Formula	Space group	Functional	Result
Sr2PtCuSb2 (strontium platinum copper antimonide)	P-6m2	r2SCAN+rVV10	theoretical density 7.11 g cm⁻³; signed distance to the hull of all other phases (positive above) 5 meV/atom; atomization energy per atom 4.23 eV/atom; D(EF) 0.32 per eV per atom
Mg2Re2Te5 (magnesium rhenium telluride)	R-3	DFT-r2SCAN	bulk elastic modulus 16 GPa
K3Na3Ni4O8	P1	DFT-r2SCAN	calculated energy gap 0.28 eV
TiNbS4 (titanium niobium sulfide)	P6_3/mmc	r2SCAN+rVV10	net transport spin polarization along the majority-spin direction 0.00 %; rms group velocity of electrons at the Fermi energy 2.07 10⁵ m/s; smallest principal plasma frequency 0.07 eV; ρλ 290.8 10⁻¹⁶ Ω m²; resistivity × electron MFP, best axis 197.4 10⁻¹⁶ Ω m²; plasma frequency for light polarized along a 0.87 eV
GeSi2O6	C2	DFT-r2SCAN	electronic contribution to the dielectric constant 2.56; min. optical phonon freq. (Γ point) 48 cm⁻¹; top of the phonon spectrum at Γ with the LO–TO correction applied 1235 cm⁻¹
Ga3Al6Sb5As4	Imm2	r2SCAN+rVV10 with the gap of HSE06, with independent particles	largest principal value of the long-wavelength refractive index n∞ 3.22; single-oscillator energy E0 4.0 eV
Cd2SbI	I-42d	r2SCAN+rVV10	bulk elastic modulus 29 GPa
Ti2AlC MAX phase	-	isotropic Eliashberg theory in r2SCAN	isotropic Eliashberg Tc 0.0 K